DFT results

Compound & Space group & System & Functional & WF [eV] \\
\hline
Sn$_{2}$CuPt & P$\bar{3}$m1, trigonal & (10$\bar{1}$0) surface plane, 3.5 Å film & RPBE & 4.08 \\